DFT (r2SCAN) run on Sc12Cu5In in Immm, (211) surface finished: surface formation energy = 1.47 J m⁻²